hexagonal La2O3 (P-3m1), Sb on La's site, charge +1, spin 1/2, about C3v symmetry, nucleus: Sb with 4 O at 1.99 Å, part of the defect and with the most spin | r²SCAN on HSE06 geometries (remark: this charge is never the stable one) | ¹²¹Sb nuclear quadrupole coupling constant: 130 MHz | spin density integrated over the atom's Voronoi cell: 0.364 electrons
β-Ga2O3, Sb_Ga, charge +1, spin 1/2, on the Ga site with 6 O at a mean 2.00 Å, about Cs symmetry, nucleus: Sb with 6 O at 2.05 to 2.17 Å, part of the defect and with the most spin | DD-PBE0 on HSE06 geometries (remark: this charge is never the stable one) | ¹²¹Sb nuclear quadrupole coupling constant: -53.4 MHz | spin density integrated over the atom's Voronoi cell: 0.283 electrons